DFT results

formula, space group, system, functional, result
RbLi6IrO6, R-3m, 193Ir Mössbauer parameters, r²SCAN, ΔE_Q(Ir) 4.45 mm/s; principal EFG component V_zz at the Ir site 28.8 ×10²¹ V/m²; iridium electric field gradient (EFG) asymmetry parameter 0.00
Li3Mg2IrO6, C2/m, 193Ir Mössbauer parameters, r²SCAN, ΔE_Q(Ir) 3.57 mm/s; principal EFG component V_zz at the Ir site 23.1 ×10²¹ V/m²; iridium electric field gradient (EFG) asymmetry parameter 0.01
Zr5AuZn4, P4/mmm, 197Au Mössbauer parameters, r²SCAN, ΔE_Q(Au) -1.82 mm/s; principal EFG component V_zz at the Au site -17.2 ×10²¹ V/m²; gold electric field gradient (EFG) asymmetry parameter 0.00
BaYAu2Ge2, P-3m1, 197Au Mössbauer parameters, r²SCAN, ΔE_Q(Au) 3.66 mm/s; principal EFG component V_zz at the Au site 34.5 ×10²¹ V/m²; gold electric field gradient (EFG) asymmetry parameter 0.00
Cs4AgAuP2, C2/m, 197Au Mössbauer parameters, r2SCAN+rVV10, ΔE_Q(Au) -6.32 mm/s; principal EFG component V_zz at the Au site -59.6 ×10²¹ V/m²; gold electric field gradient (EFG) asymmetry parameter 0.00
La2PdAu, Pmc21, 197Au Mössbauer parameters, r²SCAN, ΔE_Q(Au) -1.80 mm/s; principal EFG component V_zz at the Au site -15.6 ×10²¹ V/m²; gold electric field gradient (EFG) asymmetry parameter 0.72
Nb2AuGa, P4/mmm, 197Au Mössbauer spectrum, r²SCAN, ΔE_Q(Au) -2.74 mm/s; principal EFG component V_zz at the Au site -25.8 ×10²¹ V/m²; gold electric field gradient (EFG) asymmetry parameter 0.00
Y2RuAu, P4/mmm, 197Au Mössbauer parameters, r²SCAN, ΔE_Q(Au) -0.86 mm/s; principal EFG component V_zz at the Au site -8.12 ×10²¹ V/m²; gold electric field gradient (EFG) asymmetry parameter 0.00
BaAu, Cmcm, 197Au Mössbauer parameters, r²SCAN, ΔE_Q(Au) 1.07 mm/s; principal EFG component V_zz at the Au site 9.43 ×10²¹ V/m²; gold electric field gradient (EFG) asymmetry parameter 0.64
Nb2AuAl, P4/mmm, 197Au Mössbauer spectrum, r²SCAN, ΔE_Q(Au) -2.47 mm/s; principal EFG component V_zz at the Au site -23.3 ×10²¹ V/m²; gold electric field gradient (EFG) asymmetry parameter 0.00
V3RhAu, I4mm, 197Au Mössbauer parameters, r²SCAN, ΔE_Q(Au) -1.67 mm/s; principal EFG component V_zz at the Au site -15.7 ×10²¹ V/m²; gold electric field gradient (EFG) asymmetry parameter 0.01
Sr3Ir2Ga9, Immm, 193Ir Mössbauer parameters, r²SCAN, ΔE_Q(Ir) 2.91 mm/s; principal EFG component V_zz at the Ir site 18.5 ×10²¹ V/m²; iridium electric field gradient (EFG) asymmetry parameter 0.31
HfZrAu2Ga2, P-6m2, 197Au Mössbauer spectrum, r²SCAN, ΔE_Q(Au) 0.50 mm/s; principal EFG component V_zz at the Au site 4.71 ×10²¹ V/m²; gold electric field gradient (EFG) asymmetry parameter 0.00
LaIrPtIn5, Imm2, 193Ir Mössbauer parameters, r²SCAN, ΔE_Q(Ir) 0.76 mm/s; principal EFG component V_zz at the Ir site 4.83 ×10²¹ V/m²; iridium electric field gradient (EFG) asymmetry parameter 0.32
IrPtZn6, Fmmm, 193Ir Mössbauer parameters, r²SCAN, ΔE_Q(Ir) 2.31 mm/s; principal EFG component V_zz at the Ir site 13.5 ×10²¹ V/m²; iridium electric field gradient (EFG) asymmetry parameter 0.84
RbAu2SbSe4, I222, 197Au Mössbauer parameters, r2SCAN+rVV10, ΔE_Q(Au) -4.52 mm/s; principal EFG component V_zz at the Au site -42.3 ×10²¹ V/m²; gold electric field gradient (EFG) asymmetry parameter 0.23